At the PBE level, KI [Fm-3m] shows a Poisson's ratio from the Hill-averaged bulk and shear moduli of 0.263, a polycrystalline longitudinal elastic wave velocity v_l of 2.519 km/s, a v_t (polycrystal) of 1.429 km/s and a Θ_D (elastic) of 131.7 K. When it is measured, the Poisson's ratio is 0.3, the longitudinal speed of sound is 2.498 km/s (rock salt, single crystal, 300 K, Hill average of single-crystal constants, ultrasonic pulse), the transverse speed of sound is 1.382 km/s (rock salt, single crystal, 295 K, Hill average of single-crystal constants, ultrasonic pulse) and the Debye temperature is 132 K (cubic).
According to LDA, rubidium calcium trichloride [Pm-3m] has a Poisson's ratio from the Hill-averaged bulk and shear moduli of 0.297, a polycrystalline longitudinal elastic wave velocity v_l of 4.420 km/s, a v_t (polycrystal) of 2.376 km/s and a Θ_D (elastic) of 258.8 K.
At the PBEsol level, strontium hafnium selenide [Pm-3m] shows a Poisson's ratio from the Hill-averaged bulk and shear moduli of 0.303, a polycrystalline longitudinal elastic wave velocity v_l of 4.254 km/s, a v_t (polycrystal) of 2.262 km/s and a Θ_D (elastic) of 249.6 K.
At the PBE level, GaLaLi2 [Fm-3m] shows a Poisson's ratio from the Hill-averaged bulk and shear moduli of 0.261, a polycrystalline longitudinal elastic wave velocity v_l of 3.997 km/s, a v_t (polycrystal) of 2.274 km/s and a Θ_D (elastic) of 275.1 K.